Formula & Case & Theory & Remark & E(Al in the given layer) − E(Al at the film center) [eV per Al] \\
\hline
unsupported 6-cation-layer ZrO$_{2}$ (111) slab cleaved from the monoclinic P21/c phase & bare, doped with 1 Al for Zr and 1 interstitial H per 49 Å² cell, dopants in the outermost cation layer & r²SCAN+rVV10 & this method missed its lab check; includes a lasting rearrangement of the host & -0.956 \\